First-principles data

the aqueous cleavage of the Si-N bond of Si(SiH3)(NH2)2-NHSiH3 (a cluster model of silicon-rich nitride) by water (helped by H3PO4), 3 further explicit waters, etchant at 1 mol/L, associative path / r2SCAN-D4/SMD//B3LYP-D4 (remark: this method missed its lab check; probably overstates the barrier, as another protonated group would leave first; another of the molecules may react from a side branch more easily; ωB97M-V's Si-N barriers are far below those from measured etch rates) / Gibbs energy barrier at 25 °C (largest rise from the reactants or any minimum reached first) 33.3 kJ/mol / log10 of the Eyring rate per bond in s⁻¹ (25 °C, 1 mol/L of etchant) 7.0
Si(SiH<sub>3</sub>)<sub>3</sub>-Br + HF<sub>2</sub>⁻ (Si-Br cleavage in water, cluster model of halogen-etched Si), 2 additional explicit water molecules, 1 M etchant, associative mechanism / PBE0-D3(BJ)/SMD//B3LYP-D4 (remark: this method missed its lab check; rough, as its top isn't a saddle) / Gibbs energy barrier at 25 °C (largest rise from the reactants or any minimum reached first) 33.7 kJ/mol / log10 of the Eyring rate per bond in s⁻¹ (25 °C, 1 mol/L of etchant) 6.9
Si-N bond-breaking reaction in wet etching of silicon nitride by aqueous F⁻ (cluster model Si(NH<sub>2</sub>)<sub>3</sub>-NH<sub>2</sub>), 6 additional explicit water molecules, 1 M etchant, associative mechanism / r2SCAN-D4/SMD//B3LYP-D4 (remark: this method missed its lab check; ωB97M-V's Si-N barriers are far below those from measured etch rates) / Gibbs energy barrier at 25 °C (largest rise from the reactants or any minimum reached first) 37.8 kJ/mol / log10 of the Eyring rate per bond in s⁻¹ (25 °C, 1 mol/L of etchant) 6.2
splitting of Zn(OH)(H<sub>2</sub>O)<sub>2</sub>-OSn(OH)<sub>3</sub> at the Zn-O linkage by aqueous HF etchant (cluster model for IGZO, ITO and other In, Ga, Zn or Sn oxides), 3 extra explicit H2O, [etchant] = 1 M, incoming ligand coordinates to the metal first / PBE0-D3(BJ)/SMD//B3LYP-D4 (remark: this method missed its lab check; the metal has fewer neighbors than in many solids, so may react far more easily than its film; the metal may hold too few waters; ωB97M-V's barriers on metals are below measured ones; forms with a further bridge, which can be much lower, were left out) / Gibbs energy barrier at 25 °C (largest rise from the reactants or any minimum reached first) 33.2 kJ/mol / log10 of the Eyring rate per bond in s⁻¹ (25 °C, 1 mol/L of etchant) 7.0
the aqueous cleavage of the In-As bond of In(OH)2(H2O)-AsH2 (a cluster model of InAs) by HF, 4 further explicit waters, etchant at 1 mol/L, an alternative to the lowest path found, a path on which the metal first binds the new group / r2SCAN-D4/SMD//B3LYP-D4 (remark: this method missed its lab check; the metal has fewer neighbors than in many solids, so may react far more easily than its film; the metal may hold too few waters; ωB97M-V's barriers on metals are below measured ones) / Gibbs energy barrier at 25 °C (largest rise from the reactants or any minimum reached first) 86.9 kJ/mol
aqueous Al(OH)F(H<sub>2</sub>O)-OAl(OH)<sub>2</sub>(H<sub>2</sub>O) + HF reaction (Al–O cleavage, Al<sub>2</sub>O<sub>3</sub> cluster model), 3 extra explicit H2O, [etchant] = 1 M, incoming ligand coordinates to the metal first / ωB97M-V/SMD//B3LYP-D4 (remark: this method missed its lab check; the metal has fewer neighbors than in many solids, so may react far more easily than its film; the metal may hold too few waters; ωB97M-V's barriers on metals are below measured ones; forms with a further bridge, which can be much lower, were left out) / Gibbs energy barrier at 25 °C (largest rise from the reactants or any minimum reached first) 49.8 kJ/mol / log10 of the Eyring rate per bond in s⁻¹ (25 °C, 1 mol/L of etchant) 4.1
aqueous cleavage of the Ge-Ge bond of Ge(OH)-Ge at a corner of a ten-atom cage cut from germanium and capped with H, as on a (111) face (a cluster model of germanium) by F⁻, 3 additional explicit water molecules, 1 M etchant, direct pathway without adduct formation / ωB97M-V/SMD//B3LYP-D4 (remark: this method missed its lab check; ωB97M-V's barriers for Ge and SiGe are far above those from measured etch rates) / Gibbs energy barrier at 25 °C (largest rise from the reactants or any minimum reached first) 141.9 kJ/mol / log10 of the Eyring rate per bond in s⁻¹ (25 °C, 1 mol/L of etchant) -12.1 / log10 of the second-order Eyring rate constant per bond in L mol⁻¹ s⁻¹ (25 °C, dilute limit) -12.1
the aqueous cleavage of the Si-O bond of Si(OSiH3)3-OSiH3 (a cluster model of SiO2) by H3PO4 with H3O⁺, 3 further explicit waters, etchant at 1 mol/L, its parts already together, an alternative to the lowest path found, associative path / PBE0-D3(BJ)/SMD//B3LYP-D4 (remark: this method missed its lab check) / Gibbs energy barrier at 25 °C (largest rise from the reactants or any minimum reached first) 83.1 kJ/mol